- ordered Hf₀.₅Zr₀.₅O₂ in Pc, F on the O site complexed with Y on the Zr site, polar orthorhombic phase, Hf and Zr in alternate (001) planes, charge +1, spin 1/2, on the O site with 1 Hf and 2 Zr at a mean 2.11 Å, about C1 symmetry, nucleus: Y with 1 F at 2.20 Å and 6 O at 2.20 to 2.37 Å, part of the defect, 2.37 Å from the atom with the most spin: DD-PBE0 on HSE06 geometries (remark: a lower, rearranged state exists) spin-up minus spin-down electron count in the atom's Voronoi cell -0.002 electrons